- C2H4 adsorbed on Mo(321): rev-vdW-DF2 nearest surface Mo distance from adsorbate C 2.33 Å, nearest surface Mo distance from adsorbate H 2.09 Å, longest C–H bond in the adsorbed species 1.14 Å, r(C–C) within the adsorbate 1.52 Å